First-principles data

When the Mo_Ge defect in Zr3GeO8 (#121) (site fraction 1/4) is calculated with HSE06, the computed electronic gap between occupied and empty levels is 3.184 eV and the total spin moment m_s of the cell is 2 Bohr magnetons.

We ran HSE06 on Ba substituting for K (next to 3 Bi and 6 K) in RbK2Bi (P-6m2) (1 in 12) (remark: doubtful: the moment doesn't fit the electron count, so bands are partly filled on this k-mesh) and found that its computed electronic gap between occupied and empty levels is 0.000 eV, its total spin moment m_s of the cell is 0.750 Bohr magnetons and its max. atomic spin moment m_s is 0.106 Bohr magnetons.

We ran LDA on the Se_P defect in Al3N2P (#119) (site fraction 1/9) and found that its computed electronic gap between occupied and empty levels is 0.000 eV.

When the Pd_In defect in thortveitite-type indium disilicate (site fraction 1/6) is calculated with DD-r2SCANH, the computed electronic gap between occupied and empty levels is 3.934 eV, the total spin moment m_s of the cell is 1 Bohr magnetons and the max. atomic spin moment m_s is 0.721 Bohr magnetons.

We ran PBEsol on the V_Sb^{0} defect (site 2 of 2) in In7P2As2Sb3 (#119) (28-atom supercell) and found that its computed electronic gap between occupied and empty levels is 0.000 eV.

We ran HSE06 on As substituting for O in a sheet of GeO (25% As) and found that its computed electronic gap between occupied and empty levels is 0.000 eV.

When the V_P^{0} defect in CaP2O4H4 (#15) (44-atom supercell) is calculated with HSE06+D3(BJ), the computed electronic gap between occupied and empty levels is 2.822 eV, the total spin moment m_s of the cell is 1 Bohr magnetons and the max. atomic spin moment m_s is 0.138 Bohr magnetons.

We ran vdW-DF on the Sb_Se defect (site 2 of 2) in ordered ZnS0.375Se0.25Te0.375 (#6) (site fraction 1/4) and found that its computed electronic gap between occupied and empty levels is 0.000 eV.

We ran WC on BaAuSb (#194) and found that its computed electronic gap between occupied and empty levels is 0.000 eV.

We ran PBEsol on ordered In0.4Ga0.6Sb (#22) and found that its computed electronic gap between occupied and empty levels is 0.000 eV.

When Y2Sc3AlN6 (Pm) is calculated with AM05, the computed electronic gap between occupied and empty levels is 0.047 eV.

When Cd substituting for Sc in ScGaAlInN4 (Pm) (1 in 4) is calculated with HISS, the computed electronic gap between occupied and empty levels is 1.825 eV, the total spin moment m_s of the cell is 1 Bohr magnetons and the max. atomic spin moment m_s is 0.579 Bohr magnetons.